Calculated properties

GGA-PBEsol predicts that Al2 Ga1 Li3 O6 (No. 8) has a polycrystalline shear wave velocity of 3.668 km/s and a Debye temperature (elastic) of 559.6 K.
PET-OMat-S+D3(BJ) (machine-learned potential) predicts that C2 Cr1 Fe1 Na6 O14 Si2 (No. 6) (remark: not the ground state) has a polycrystalline shear wave velocity of 3.253 km/s and a Debye temperature (elastic) of 478.0 K.
r²SCAN predicts that ordered Sn$_{1.5}$Ge$_{1.5}$N$_4$ (No. 44) has a polycrystalline shear wave velocity of 4.215 km/s and a Debye temperature (elastic) of 615.8 K.
PET-OMat-S (machine-learned potential) predicts that Cd1 Gd3 Pd3 Sn2 (No. 38) has a polycrystalline shear wave velocity of 1.737 km/s and a Debye temperature (elastic) of 205.5 K.
Stillinger-Weber (force field) gives ZnCd3Hg6S4Te6 (Pm) a polycrystalline shear wave velocity of 1.647 km/s and a Debye temperature (elastic) of 178.2 K.
r²SCAN gives Co2 In1 Ni2 Sb2 Sn1 (No. 25) a polycrystalline shear wave velocity of 2.533 km/s and a Debye temperature (elastic) of 328.8 K.
GGA-PBEsol gives Ag1 Cu3 Ti4 Zr4 (No. 107) a polycrystalline shear wave velocity of 2.445 km/s and a Debye temperature (elastic) of 316.6 K.
SevenNet-l3i5+D3(BJ) (machine-learned potential) predicts that ordered CsMg$_{0.5}$Zn$_{0.5}$TlF$_4$ (No. 38) has a polycrystalline shear wave velocity of 1.489 km/s and a Debye temperature (elastic) of 188.5 K.